Computed values

orthorhombic La2ZrO5 [Pnma], (216) face
functional: DFT-r2SCAN
surface formation energy: 1.0 J m⁻²

rhombohedral Pd3Te8 [R-3]
functional: DFT-r2SCAN
density: 7.89 g/cc
formation energy with respect to competing phases: 42 meV/atom
cohesive energy: 3.00 eV per atom
electronic density of states at the Fermi level N(EF): 0.48 per eV per atom